Simulation summary

| Formula | Symmetry | Case | Theory | Remark | Result |
|---|---|---|---|---|---|
| MnMg₂I₃Br₃ | #1 | - | r²SCAN+SOC | - | magnetization M 0.6 μB per atom |
| LaFeAl2O6 | R3 | neutral Fe-on-Al antisite (site 2 of 2), 40-atom cell, from the pure elements | DFT (r2SCAN) | not the ground state | energy of formation 4.4 eV |
| Au₁₈Mn₂TaHf₃ | #107 | - | DFT (r2SCAN) | - | mean density of states in a window of roughly ±0.4 eV centred on EF 0.726 states/eV per atom; spin polarisation of the electronic states near the Fermi level -6.75 %; highest spin moment of any atom 4.580 μB; ΔE_mix vs. P4/mmm Hf₂MnAu₉ and P4/mmm Ta₂MnAu₉ -0.534 meV per atom |
| RhIrFeSc | #216 | - | DFT (PBEsol) | - | lowest Γ-point phonon frequency excluding acoustic modes (imaginary reported as negative) 153.3 cm⁻¹ |
| AgAlSeS | I212121 | - | GAM | - | heat of formation -0.4 eV per atom |
| GaZn₂NiIr₂Zr₃ | #8 | neutral Ni on the Zn site, 27-atom cell | DFT (r2SCAN) | - | average outward relaxation of the first-neighbor shell around the defect 0.068 Å; largest host-atom relaxation distance 0.222 Å |
| In₂Te(0 1 0) surface | #63 | 19.4 Å film | MS0 | doubtful: it includes the strain energy of another functional's geometry | specific surface energy 0.3 J m-2 |
| Sc₂GeO₅ | #15 | - | DFT (r2SCAN) | - | Voigt–Reuss–Hill shear modulus 67.49 GPa; Young's modulus (Voigt–Reuss–Hill average) 176.6 GPa; VRH Poisson's ratio 0.309; vL (polycrystal) 7.839 km s⁻¹; shear sound speed (polycrystalline) 4.125 km s⁻¹; elastic-constant Debye temperature TD 588.7 K |